Calculated properties

Calculations on a P$_\text{S}$ center in lithium thiogallate [#164] (sublattice concentration 1/18) with PBE+D3(BJ) (remark: doubtful: the moment doesn't fit the electron count, so bands are partly filled on this k-mesh) yield a total spin moment per cell of 0.744 μB and a largest atomic spin magnetic moment of 0.108 μB. With r²SCAN, we obtain for Zn substituting for Au in RbAu [Pm-3m] (1 in 16) (remark: doubtful) a total spin moment per cell of 0.250 μB and a largest atomic spin magnetic moment of 0.040 μB.